Computed values

| formula | system | theory | remark | result |
|---|---|---|---|---|
| amorphous In-Ga mixed oxide with a molar In-to-Ga ratio of 2:1 | O atom (bonded to 1 In and 2 Ga; to 2 In and 2 Ga without the defect; 3.88 Å from the defect) at an O vacancy (charge 0; the missing O was bonded to 1 In and 2 Ga; nearest metals In at 1.5 Å, Ga at 1.9 Å, In at 3.2 Å, Ga at 3.2 Å and Ga at 3.4 Å) | LAK on r2SCAN geometries | such values missed their lab check; a learned potential made the glass; includes a lasting rearrangement of the glass | quadrupole coupling C_Q of ¹⁷O 4.31 MHz |
| amorphous In-Ga mixed oxide with a molar In-to-Ga ratio of 1:2 | O atom (bonded to 1 In and 2 Ga at 1.83 to 2.17 Å), quenched sample no. 7, free of defects | HSE06 on r2SCAN geometries | such values missed their lab check; a learned potential made the glass; the sign means little, as η is near 1 | quadrupole coupling C_Q of ¹⁷O 5.17 MHz |
| amorphous multicomponent oxide with In, Ga and Zn cations in a mole ratio of 3:2:1 | O atom (bonded to 1 In, 1 Ga and 1 Zn; 2.86 Å from the defect) at an O vacancy (charge +2; the missing O was bonded to 2 In, 1 Ga and 1 Zn; nearest metals In at 2.4 Å, In at 2.5 Å, Ga at 2.6 Å, Zn at 2.9 Å and Zn at 3.0 Å) | LAK on r2SCAN geometries | such values missed their lab check; a learned potential made the glass | quadrupole coupling C_Q of ¹⁷O 4.72 MHz |
| amorphous Ga-Zn mixed oxide with a molar Ga-to-Zn ratio of 5:1 | O atom (bonded to 2 Ga and 1 Zn at 1.82 to 1.98 Å), quenched sample no. 3, free of defects | r²SCAN | such values missed their lab check; a learned potential made the glass | quadrupole coupling C_Q of ¹⁷O 6.05 MHz; field-gradient asymmetry η 0.53 |
| amorphous multicomponent oxide with In, Ga and Zn cations in a mole ratio of 2:3:1 | O atom (bonded to 2 In and 1 Ga at 1.85 to 2.16 Å), quenched sample no. 8, free of defects | r²SCAN | such values missed their lab check; a learned potential made the glass | quadrupole coupling C_Q of ¹⁷O 4.81 MHz; field-gradient asymmetry η 0.10 |
| amorphous In-Zn oxide (In:Zn = 5:1) | O atom (neighbours In at 2.09 Å (which has 5 O), In at 2.12 Å (6 O), In at 2.20 Å (5 O), In at 2.39 Å (5 O); 2.7 Å from the defect) at interstitial H (charge -1; as H on metal; nearest metals In at 1.8 Å, In at 2.3 Å, In at 2.4 Å, In at 3.6 Å and In at 3.7 Å) | HSE06 on r2SCAN geometries | such values missed their lab check; a learned potential made the glass; usually not the lowest form at this charge; includes a lasting rearrangement of the glass | quadrupole coupling C_Q of ¹⁷O -1.53 MHz; field-gradient asymmetry η 0.89 |
| amorphous Ga-Zn oxide (Ga:Zn = 2:1) | O atom (bonded to 2 Ga and 1 Zn; 2.97 Å from the defect) at interstitial H (charge -1; as a hydroxyl; nearest metals Zn at 2.2 Å, Zn at 2.5 Å, Ga at 2.5 Å, Ga at 2.7 Å and Ga at 2.7 Å) | r²SCAN | such values missed their lab check; a learned potential made the glass; the structure isn't a minimum in HSE06; metals trap two of the electrons; includes a lasting rearrangement of the glass | quadrupole coupling C_Q of ¹⁷O 5.41 MHz; field-gradient asymmetry η 0.54 |
| amorphous Ga-Zn mixed oxide with a molar Ga-to-Zn ratio of 1:5 | O atom (of a hydroxyl; neighbours Zn at 2.01 Å (which has 4 O), Zn at 2.01 Å (4 O), Zn at 2.04 Å (4 O); H at 0.977 Å; 0.98 Å from the defect) at interstitial H (charge +1; as a hydroxyl; nearest metals Zn at 2.4 Å, Zn at 2.5 Å, Zn at 2.6 Å, Zn at 2.6 Å and Ga at 2.8 Å) | r²SCAN | such values missed their lab check; a learned potential made the glass | quadrupole coupling C_Q of ¹⁷O -5.58 MHz; field-gradient asymmetry η 0.23 |
| amorphous multicomponent oxide with In, Ga and Zn cations in a mole ratio of 1:4:1 | O atom (bonded to 2 In and 2 Ga; to 1 In and 2 Ga without the defect; 3.20 Å from the defect) at interstitial H (charge +1; as a hydroxyl; nearest metals Zn at 2.4 Å, In at 2.7 Å, In at 2.8 Å, Zn at 2.9 Å and Ga at 3.2 Å) | HSE06 on r2SCAN geometries | such values missed their lab check; a learned potential made the glass | quadrupole coupling C_Q of ¹⁷O 2.65 MHz |
| amorphous multicomponent oxide with In, Ga and Zn cations in a mole ratio of 3:1:1 | O atom (bonded to 2 In and 1 Zn at 1.82 to 2.07 Å), quenched sample no. 6, free of defects | r²SCAN | such values missed their lab check; a learned potential made the glass | quadrupole coupling C_Q of ¹⁷O 4.17 MHz; field-gradient asymmetry η 0.53 |
| amorphous multicomponent oxide with In, Ga and Zn cations in a mole ratio of 2:1:1 | O atom (bonded to 2 In, 1 Ga and 1 Zn at 1.89 to 2.43 Å), quenched sample no. 8, free of defects | r²SCAN | such values missed their lab check; a learned potential made the glass | quadrupole coupling C_Q of ¹⁷O -2.91 MHz; field-gradient asymmetry η 0.22 |
| amorphous In-Zn mixed oxide with a molar In-to-Zn ratio of 1:2 | O atom (bonded to 3 In and 1 Zn; 3.29 Å from the defect) at interstitial H (charge +1; as a hydroxyl; nearest metals Zn at 2.5 Å, Zn at 2.6 Å, Zn at 2.6 Å, Zn at 2.7 Å and Zn at 2.9 Å) | LAK on r2SCAN geometries | such values missed their lab check; a learned potential made the glass | quadrupole coupling C_Q of ¹⁷O 1.92 MHz |
| amorphous In-Zn mixed oxide with a molar In-to-Zn ratio of 2:1 | O atom (bonded to 3 In and 1 Zn; 3.99 Å from the defect) at an O vacancy (charge 0; the missing O was bonded to 3 In and 1 Zn; nearest metals Zn at 1.8 Å, In at 1.8 Å, In at 2.5 Å, In at 2.7 Å and Zn at 3.8 Å) | HSE06 on r2SCAN geometries | such values missed their lab check; a learned potential made the glass | quadrupole coupling C_Q of ¹⁷O 3.49 MHz |
| amorphous In-Ga mixed oxide with a molar In-to-Ga ratio of 1:5 | O atom (bonded to 3 Ga; 2.67 Å from the defect) at an O vacancy (charge +2; the missing O was bonded to 1 In and 2 Ga; nearest metals In at 1.9 Å, Ga at 2.0 Å, Ga at 2.6 Å, Ga at 2.7 Å and In at 3.3 Å) | r²SCAN | such values missed their lab check; a learned potential made the glass; includes a lasting rearrangement of the glass | quadrupole coupling C_Q of ¹⁷O 5.67 MHz; field-gradient asymmetry η 0.20 |
| amorphous Ga-Zn mixed oxide with a molar Ga-to-Zn ratio of 1:1 | O atom (bonded to 2 Ga and 2 Zn; 3.73 Å from the defect) at interstitial H (charge +1; as a hydroxyl; nearest metals Ga at 2.4 Å, Zn at 2.6 Å, Zn at 2.6 Å, Ga at 2.6 Å and Zn at 2.7 Å) | LAK on r2SCAN geometries | such values missed their lab check; a learned potential made the glass | quadrupole coupling C_Q of ¹⁷O 3.57 MHz |
| amorphous In-Ga-Zn oxide (In:Ga:Zn = 2:1:3) | O atom (bonded to 1 In, 1 Ga and 1 Zn; 2.76 Å from the defect) at an O vacancy holding one H (charge -1; as H on metal; the missing O was bonded to 1 In and 2 Zn; nearest metals Zn at 1.2 Å, In at 1.8 Å, Zn at 2.0 Å, Zn at 3.2 Å and Zn at 3.3 Å) | LAK on r2SCAN geometries | such values missed their lab check; a learned potential made the glass; it may ionize in a larger cell; metals trap two of the electrons, and in HSE06 such forms are almost never as stable as charge +1 | quadrupole coupling C_Q of ¹⁷O 4.25 MHz |
| amorphous multicomponent oxide with In, Ga and Zn cations in a mole ratio of 5:1:6 | O atom (bonded to 2 In and 2 Zn; 3.62 Å from the defect) at an O vacancy (charge +2; the missing O was bonded to 2 In and 2 Zn; nearest metals Zn at 2.1 Å, In at 2.2 Å, In at 2.6 Å, Zn at 2.8 Å and Zn at 3.1 Å) | r²SCAN | such values missed their lab check; a learned potential made the glass | quadrupole coupling C_Q of ¹⁷O 2.01 MHz; field-gradient asymmetry η 0.55 |
| amorphous In-Zn mixed oxide with a molar In-to-Zn ratio of 1:3 | O atom (bonded to 3 In and 1 Zn; 2.75 Å from the defect) at interstitial H (charge +1; as a hydroxyl; nearest metals Zn at 2.3 Å, In at 2.5 Å, In at 2.5 Å, In at 2.7 Å and In at 2.8 Å) | LAK on r2SCAN geometries | such values missed their lab check; a learned potential made the glass | quadrupole coupling C_Q of ¹⁷O -1.79 MHz |
| non-crystalline Ga$_{2}$O$_{3}$ | O atom (bonded to 3 Ga; 3.55 Å from the defect) at interstitial H (charge -1; as a hydroxyl; nearest metals Ga at 2.4 Å, Ga at 2.5 Å, Ga at 2.6 Å, Ga at 2.6 Å and Ga at 2.9 Å) | HSE06 on r2SCAN geometries | such values missed their lab check; a learned potential made the glass; metals trap two of the electrons; includes a lasting rearrangement of the glass | quadrupole coupling C_Q of ¹⁷O 4.88 MHz |
| amorphous In2O3 | O atom (bonded to 4 In at 2.13 to 2.41 Å), defect-free, quenched sample 6 | r²SCAN | such values missed their lab check; a learned potential made the glass | quadrupole coupling C_Q of ¹⁷O 2.67 MHz; field-gradient asymmetry η 0.59 |
| amorphous In-Ga-Zn oxide (In:Ga:Zn = 4:1:1) | O atom (bonded to 3 In and 1 Zn; 2.60 Å from the defect) at an O vacancy with one H 3.6 Å away (charge -1; as H on metal; the missing O was bonded to 2 In, 1 Ga and 1 Zn; the metals nearest to the vacant site are Zn at 1.8 Å, In at 1.8 Å, Zn at 2.5 Å, In at 2.7 Å and In at 3.5 Å) | LAK on r2SCAN geometries | such values missed their lab check; a learned potential made the glass; it may ionize in a larger cell; metals trap two of the electrons, and in HSE06 such forms are almost never as stable as charge +1 | quadrupole coupling C_Q of ¹⁷O -3.04 MHz |
| amorphous In-Ga mixed oxide with a molar In-to-Ga ratio of 3:1 | O atom (bonded to 2 In and 2 Ga; 3.67 Å from the defect) at interstitial H (charge -1; as H on metal; nearest metals In at 1.8 Å, In at 2.1 Å, In at 2.3 Å, In at 2.8 Å and In at 3.5 Å) | r²SCAN | such values missed their lab check; a learned potential made the glass; usually not the lowest form at this charge | quadrupole coupling C_Q of ¹⁷O 2.92 MHz; field-gradient asymmetry η 0.69 |
| amorphous InGaZnO4 | O atom (bonded to 1 In, 1 Ga and 1 Zn; 2.66 Å from the defect) at an O vacancy (charge +2; the missing O was bonded to 1 In and 2 Zn; nearest metals Zn at 2.0 Å, In at 2.2 Å, Zn at 2.4 Å, Ga at 2.7 Å and Ga at 2.7 Å) | r²SCAN | such values missed their lab check; a learned potential made the glass | quadrupole coupling C_Q of ¹⁷O 5.79 MHz; field-gradient asymmetry η 0.34 |